Calculated properties

crystal & symmetry & system & method & remark & result \\
\hline
AgAuYMg (110) surface & F$\bar{4}$3m & thickness t = 4.9 Å & DFT-HSE06 & - & calculated electronic band gap 0.00 eV \\
IrCa$_2$O$_4$ & Cmmm & neutral vacant O site (4-fold site), relative to the pure elements, supercell of 28 atoms & vdW-DF2 & doubtful: it includes the strain energy of another functional's geometry & E$_{form}$ 3.32 eV \\
Ti6CN3 & P21/m & (100) surface, 8.0 Å film & DFT-r2SCAN & - & nearest-neighbor distance averaged over all atoms 2.022 Å; film thickness (nucleus to nucleus) 7.060 Å; closest atom–atom distance 1.936 Å \\
ordered Hf$_{0.5}$Zr$_{0.5}$STe & P2/m & atomically thin sheet, 2 ML & r²SCAN+D3(BJ) & - & calculated electronic band gap 0.00 eV \\
ScHf2ZrN4 & P2/m & neutral Sc vacancy, 32-atom cell & DFT-r2SCAN & - & mean radial displacement of the defect's first coordination shell (positive outward) 0.092 Å; maximum change in position of a host atom 0.105 Å \\
V2CS & R-3m & - & DFT (LDA) & doubtful: it includes the strain energy of another functional's geometry & formation energy per atom -0.90 eV/atom \\
Cd3Hg3S5Te & P3m1 & neutral Cd interstitial, 36-atom cell & DFT-r2SCAN & - & maximum change in position of a host atom 1.982 Å \\
ordered WSe$_{0.5}$Te$_{1.5}$ & Cm & - & rVV10 & - & VRH shear modulus G 29.43 GPa; VRH-averaged elastic modulus E 71.67 GPa; isotropic Poisson ratio (VRH) 0.217 \\
Ir$_6$HfSi$_4$ & P$\bar{6}$m2 & - & r²SCAN-L & - & density of electronic states g(E) within roughly 0.4 eV on either side of the Fermi level 0.386 states/eV per atom \\
Cu$_5$FeAg$_{10}$ & P4mm & middle dopant pair & DFT-PBEsol & - & density of electronic states g(E) within roughly 0.4 eV on either side of the Fermi level 0.453 states/eV per atom; spin polarization near E$_F$ -37.40 %; total spin magnetic moment of the cell 5.361 μ_B; maximum local spin moment 2.816 μ_B \\
Mn4RhCo3 & I4/mmm & - & DFT-PBEsol & - & magnetization M 2.00 μB/atom \\
Ti$_2$As & P31m & Sc substitutional on Ti (12-fold site), 1-in-18 replacement & OFR2 & doubtful: it includes the strain energy of another functional's geometry & energy of substitution -0.01 eV \\
Cu$_3$Ni$_2$Ba & Cmcm & Pd substitutional on Ni, 1-in-8 replacement & DFT-r2SCAN & - & density of electronic states g(E) within roughly 0.4 eV on either side of the Fermi level 0.676 states/eV per atom \\
Al$_4$Rh$_3$ & R$\bar{3}$m & - & DFT-r2SCAN & - & formation energy per atom -0.98 eV/atom \\
Ni$_5$Ce$_2$C$_3$ & P4/mbm & Si substitutional on C (7-fold site), 1-in-12 replacement & DFT-PBEsol & - & cell parameter a 8.305 Å; lattice constant c 3.840 Å; d$_{avg}$ (doped site to nearest atom) 1.729 Å; relative change in mean atomic volume 2.602 % \\
Ba2HfO4 & I4/mmm & - & SevenNet-l3i5 (machine-learned potential) & - & cell volume per atom 17.1 A^3/atom \\
Al$_4$CuRu$_4$Nb & Amm2 & - & DFT-PBEsol & without LO-TO splitting & highest phonon wavenumber at q = 0 (without LO–TO splitting) 388 cm⁻¹ \\
Al$_3$MgCa$_2$ & R$\bar{3}$m & - & DFT-PBEsol & - & density of electronic states g(E) within roughly 0.4 eV on either side of the Fermi level 0.561 states/eV per atom \\
Ag6ZnGa5 & C2/m & - & DFT-r2SCAN & - & density of electronic states g(E) within roughly 0.4 eV on either side of the Fermi level 0.302 states/eV per atom \\
Sn$_4$IrRh$_3$Ba$_2$ & P$\bar{4}$m2 & Cd substitutional on Sn (site 2 of 3), 1-in-16 replacement & DFT-HSE06 & - & density of electronic states g(E) within roughly 0.4 eV on either side of the Fermi level 0.453 states/eV per atom \\
α-V$_2$Zn$_3$O$_8$ & - & Ge substitutional on vanadium, 1-in-4 replacement & DFT-r2SCAN & - & energy of substitution 5.01 eV \\
Ga5As3Se3 & Pmm2 & Te substituting for As (site 1 of 2), 1 in 12 & DFT-PBEsol & doubtful & energy of substitution 1.02 eV \\
Ga$_2$Ni$_4$Y$_2$Sr & C2/m & - & MACE-MPA-0 (machine-learned potential) & - & cell volume per atom 19.0 A^3/atom \\
MgGa2SiN4 & I-42m & Cd substituting for Ga, 1 in 10 & DFT-r2SCAN & - & total spin magnetic moment of the cell 1 μ_B; maximum local spin moment 0.128 μ_B \\